Tricarbonyl(trimethylenemethane)ruthenium adsorbed on a full inhibitor layer of (tert-butyl)(dimethylamino)dimethylsilane (bound by SiMe2(tBu)(NMe2) + H* → SiC6H15* + C2H7N; 2.1 per nm²), less one molecule per cell, on a-SiO<sub>2</sub> with an OH site density of 4.1 sites/nm² (at a gas pressure of 10 Pa, in a 1.45 nm² simulation cell) was studied in transition-state theory on optB88-vdW//r²SCAN+rVV10 (remark: not checked against measurements; one patch of a glass that a learned potential made; the slab has a lower form; with estimated vibrations), where its log10 of the equilibrium fractional coverage by the intact molecule, ignoring reactions (250 °C) equals -6.0.